Computed values

- splitting of chemisorbed SiBr2I into adsorbed SiBrI and a bromine adatom on Si-terminated MoSi2(112) with the tetragonal structure: RPBE//rev-vdW-DF2 (remark: not checked against measurements) ΔE_rxn (species adsorbed separately) -0.30 eV
- a-SiCN:H (39 at.% H, Si36N22C28H54), reaction Si-C + HBr → Si-Br + H-C of one molecule with one Si-C bond, at one 1.87 Å bond picked for a low product, with the attacked Si bonded to 1 H, 1 N and 2 C, and the leaving C to 4 Si at angles of 104°, 108° and 129° to the bond: r2SCAN on r2SCAN+rVV10 geometries (remark: the same calculation in r2SCAN+rVV10 missed its lab check on reaction energies; the glass is a bond-switching model) reaction energy relative to the gas-phase molecule and the pristine glass (negative = exothermic) -1.29 eV